compound	case	theory	remark	BE(Zr 3d5/2) relative to E_vac of the surface prior to adsorption (single-line experimental calibration) [eV]
ZrO₂(1̄11) (monoclinic, clean surface)	surface Zr atom (bonded to 5 O, and to C of the adsorbate; 1.0 Å below the adsorbate-free surface's top heavy atom) beside reacted CF2 (split into CF (on O and Zr) and F (on Zr)), θ = 0.75 nm⁻²	HSE06 ΔSCF on r2SCAN+rVV10 geometries	its lab check passed, but had no case like this; its calibration, in a metal, may not carry over; other products may be lower; less sure for a transition metal in a compound	186.73